Computed values

With LDA (VWN), we obtain for a germanium atom occupying an aluminum lattice site (Ge_Al) (site 2 of 3) in Al2 O3 (R-3, rhombohedral) (6.25% Ge) a total spin magnetic moment of the cell of 0.990 Bohr magnetons and a highest spin magnetic moment among all atomic sites of 0.324 Bohr magnetons.
Calculations on a palladium atom occupying a copper lattice site (Pd_Cu) in Ba2 Cl1 Cu1 O2 (R-3m, rhombohedral) (1 in 4) with DFT (PBEsol) yield a total spin magnetic moment of the cell of 1 Bohr magnetons and a highest spin magnetic moment among all atomic sites of 0.487 Bohr magnetons.
Calculations on a neutral Li-on-Ta antisite in Li2TaNbO6 (R3) (40-atom cell) with DFT (PBE) yield a total spin magnetic moment of the cell of 4 Bohr magnetons and a highest spin magnetic moment among all atomic sites of 1.055 Bohr magnetons.
Calculations on the neutral cesium self-interstitial (Cs_i) in Cs1 In1 Mo1 O8 W1 (P3m1, trigonal) (36-atom cell) with r2SCAN+rVV10 yield a total spin magnetic moment of the cell of 1 Bohr magnetons and a highest spin magnetic moment among all atomic sites of 0.131 Bohr magnetons.
Calculations on an aluminum atom occupying a silicon lattice site (Al_Si) (site 1 of 4) in 8H-SiC (12.5% Al) with DFT (LDA) (remark: doubtful) yield a total spin magnetic moment of the cell of 0.004 Bohr magnetons and a highest spin magnetic moment among all atomic sites of 0.003 Bohr magnetons.
Calculations on a nitrogen atom occupying an oxygen lattice site (N_O) (site 2 of 5) in Ge1 O4 Si1 (C2, monoclinic) (6.25% N) with PBE+D3 yield a total spin magnetic moment of the cell of 1 Bohr magnetons and a highest spin magnetic moment among all atomic sites of 0.686 Bohr magnetons.
With DFT (LDA), we obtain for a tin atom occupying an aluminum lattice site (Sn_Al) in Al1 P1 S4 (P-42c, tetragonal) (1 in 4) a total spin magnetic moment of the cell of 0.965 Bohr magnetons and a highest spin magnetic moment among all atomic sites of 0.240 Bohr magnetons.
Calculations on a platinum atom occupying a scandium lattice site (Pt_Sc) in Fe1 O3 Sc1 (R32, rhombohedral) (1 in 8) with BLYP (remark: not the ground state) yield a total spin magnetic moment of the cell of 39 Bohr magnetons and a highest spin magnetic moment among all atomic sites of 4.032 Bohr magnetons.
With WC, we obtain for a neutral H interstitial in ZnSe (I-4m2) (under +1.2% of biaxial strain in the (001) plane, 32-atom cell) a total spin magnetic moment of the cell of 0.926 Bohr magnetons and a highest spin magnetic moment among all atomic sites of 0.316 Bohr magnetons.
With DFT (PBEsol), we obtain for a neutral carbon-site vacancy (V_C) in C1 Rh3 Y1 (Pm-3m, cubic) (40-atom cell) (remark: doubtful: the moment doesn't fit the electron count, so bands are partly filled on this k-mesh) a total spin magnetic moment of the cell of 0.659 Bohr magnetons and a highest spin magnetic moment among all atomic sites of 0.034 Bohr magnetons.
With mBJ, we obtain for a neutral N vacancy (site 4 of 4) in α-Si3N4 (P31c) (28-atom cell) a total spin magnetic moment of the cell of 1 Bohr magnetons and a highest spin magnetic moment among all atomic sites of 0.117 Bohr magnetons.
With DFT (PBEsol), we obtain for a nitrogen atom occupying an oxygen lattice site (N_O) (next to 1 Ge, 1 Mg and 2 Zn) in Ge1 Mg1 O4 Zn1 (Imma, orthorhombic) (1 in 16) a total spin magnetic moment of the cell of 1 Bohr magnetons and a highest spin magnetic moment among all atomic sites of 0.391 Bohr magnetons.
With DFT (r2SCAN), we obtain for the neutral hydrogen interstitial (H_i) in O3 Y2 (R-3c, rhombohedral) (30-atom cell) a total spin magnetic moment of the cell of 1 Bohr magnetons and a highest spin magnetic moment among all atomic sites of 0.409 Bohr magnetons.
With mBJ, we obtain for a silicon atom occupying an antimony lattice site (Si_Sb) in half-Heusler LiZnSb (1 in 8) (remark: doubtful) a total spin magnetic moment of the cell of 0.323 Bohr magnetons and a highest spin magnetic moment among all atomic sites of 0.022 Bohr magnetons.
With DFT (PBE), we obtain for S substituting for P (site 1 of 3) in Ga4Al2N3P3 (P3m1) (1 in 9) (remark: doubtful) a total spin magnetic moment of the cell of 0.003 Bohr magnetons and a highest spin magnetic moment among all atomic sites of 0.000 Bohr magnetons.
Calculations on a nitrogen atom occupying an oxygen lattice site (N_O) (next to 3 In and 1 Zn) in Ga1 In1 O4 Zn1 (R3m, rhombohedral) (6.25% N) with DFT (PBEsol) yield a total spin magnetic moment of the cell of 0.999 Bohr magnetons and a highest spin magnetic moment among all atomic sites of 0.367 Bohr magnetons.
Calculations on the neutral fluorine interstitial (F_i) in half-Heusler TiCoSb (24-atom cell) with DFT (r2SCAN) yield a total spin magnetic moment of the cell of 1 Bohr magnetons and a highest spin magnetic moment among all atomic sites of 0.861 Bohr magnetons.
With DFT (r2SCAN), we obtain for In substituting for Sn in KSn2Cl5 (I4/mcm) (25% In) a total spin magnetic moment of the cell of 1 Bohr magnetons and a highest spin magnetic moment among all atomic sites of 0.270 Bohr magnetons.
Calculations on a neutral aluminum-site vacancy (V_Al) in Al1 In1 O3 (R3m, rhombohedral) (35-atom cell) with DFT (PBE) yield a total spin magnetic moment of the cell of 3 Bohr magnetons and a highest spin magnetic moment among all atomic sites of 0.484 Bohr magnetons.
With hybrid DFT (HSE06), we obtain for a neutral As-on-In antisite (next to 1 As and 3 Sb) in CuPt-ordered In2AsSb (R3m) (28-atom cell) a total spin magnetic moment of the cell of 0.000 Bohr magnetons and a highest spin magnetic moment among all atomic sites of 0.000 Bohr magnetons.
With r2SCAN+D3(BJ), we obtain for a neutral lithium-site vacancy (V_Li) (14-fold site) in tetragonal LiH2N (32-atom cell) a total spin magnetic moment of the cell of 1 Bohr magnetons and a highest spin magnetic moment among all atomic sites of 0.209 Bohr magnetons.
Calculations on a nickel atom occupying a lithium lattice site (Ni_Li) in tetragonal LiInO2 (under +1.2% of biaxial strain in the (001) plane, 10% Ni) with DFT (PBEsol) (remark: doubtful: the moment doesn't fit the electron count, so bands are partly filled on this k-mesh) yield a total spin magnetic moment of the cell of 1.322 Bohr magnetons and a highest spin magnetic moment among all atomic sites of 1.231 Bohr magnetons.
With DFT (r2SCAN), we obtain for a cadmium atom occupying an indium lattice site (Cd_In) in Ba3 F2 In2 O5 (I4/mmm, tetragonal) (1 in 4) (remark: doubtful) a total spin magnetic moment of the cell of 0.250 Bohr magnetons and a highest spin magnetic moment among all atomic sites of 0.041 Bohr magnetons.
With r2SCAN+rVV10, we obtain for a bismuth atom occupying a lead lattice site (Bi_Pb) in 4H-PbI2 (1 in 8) (remark: doubtful: the moment doesn't fit the electron count, so bands are partly filled on this k-mesh) a total spin magnetic moment of the cell of 0.778 Bohr magnetons and a highest spin magnetic moment among all atomic sites of 0.288 Bohr magnetons.